Computed values

crystal, case, functional, remark, result
substitutional Rh on the Ti site in amorphous Ti38B25N37, averaged over the different sites, DFT (r2SCAN), not checked against measurements; a learned potential made the glass; sites were chosen for an easy hop of the host's atom, E_m (hop into adjacent Ti vacancy) 1.41 eV
cyclo[CH(SiI2)CHCHCHCH]* decomposition to adsorbed cyclopentadienyl and SiI2* over Si-terminated tetragonal MoSi2(112), -, optB88-vdW//rev-vdW-DF2, not checked against measurements; the surface itself rearranges; a pose with a barely broken bond is lower, ΔE_rxn (species adsorbed separately) 0.54 eV
the reaction SiH2F* → SiHF* + H* on Mo(110), -, rev-vdW-DF2, this method missed its lab check, activation barrier relative to the adsorbed reactant 0.14 eV
gaseous [LiF]2, name: lithium fluoride dimer, binary-encounter-Bethe (BEB) theory on Hartree-Fock orbitals with an ωB97M-V threshold, not checked against measurements; its ionization threshold is unsure, peak electron-impact TICS 4.93 Å²; electron energy E_max at peak ionization cross section 102 eV
amorphous In-Zn mixed oxide with a molar In-to-Zn ratio of 1:1, "In atom (bonded to 6 O; to 5 O without the defect; 2.64 Å from the defect) at interstitial H (charge -1; as a hydroxyl; nearest metals Zn at 2.5 Å, Zn at 2.5 Å, Zn at 2.6 Å, In at 2.6 Å and In at 2.6 Å)", DFT (r2SCAN), "not checked against measurements; a learned potential made the glass; metals trap two of the electrons, and in HSE06 such forms are almost never as stable as charge +1; without the cell's charged background, about 0.2 eV higher per unit of positive charge; with the core hole its sign may differ", "ΔE_B(In 1s, initial state) with respect to the pristine-film In average -0.32 eV; ΔE_B(In 1s, initial state) with respect to the same site in the defect-free cell -0.36 eV"
the gas-phase reaction BH2N(C(CH3)(NCH3))(CH3) → BHN(C(CH3)(NCH3))(CH3) + H, -, a collision-limit estimate on ωB97M-V//PBE0-D3(BJ) with Lindemann falloff, not checked against measurements, "log₁₀ k_ub (s⁻¹), upper bound at T = 300 °C and p(N2) = 100 Pa -15.8"
TiSi2O6 (amorphous), "reaction Ti-O + H2O → Ti-OH + H-O of one molecule with one Ti-O bond, at one 1.79 Å bond picked as typical, with the attacked Ti bonded to 4 O, and the leaving O to 1 Si and 1 Ti at an angle of 165° to the bond, in the product", r²SCAN+rVV10, a learned potential made the glass; other bonds change too; the attacked bond doesn't fully break, net charge on the attacked Ti by Bader partitioning 2.31 e; Bader charge on the leaving O atom -1.46 e; AIM charge on the oxygen atom from the reactant molecule -1.18 e; AIM charge on the hydrogen atom being transferred 0.67 e
wurtzite AlN with Mg on 4.17% of the cation sites and Ti on 4.17% of the cation sites, "stress-free, one quasi-random Al44Mg2Ti2N48 cell, single domain", DFT (LDA), not checked against measurements, elastic modulus C11 377 GPa; elastic modulus C12 145 GPa; elastic modulus C13 118 GPa; elastic modulus C33 336 GPa; elastic modulus C44 111 GPa